Computed values

We ran r²SCAN on Pd2Be in I4/mmm, No. 139 and found that its density is 9.92 g/cm³, its energy above competing phases is -16 meV/atom, its cohesive energy is 4.50 eV/atom and its states at Fermi level is 0.30 per eV per atom.
We ran r²SCAN on BaZn2Bi2 in I4/mmm, No. 139 and found that its density is 7.73 g/cm³, its energy above competing phases is 50 meV/atom, its cohesive energy is 2.35 eV/atom and its states at Fermi level is 0.081 per eV per atom.
We ran r²SCAN on Mg2Rh3Al2 in P4/mmm, No. 123 and found that its density is 6.62 g/cm³, its energy above competing phases is 7 meV/atom, its cohesive energy is 4.72 eV/atom and its states at Fermi level is 0.15 per eV per atom.
When ThPd3 in Pm-3m, No. 221 is calculated with r²SCAN, the density is 12.38 g/cm³, the cohesive energy is 5.47 eV/atom and the states at Fermi level is 0.384 per eV per atom.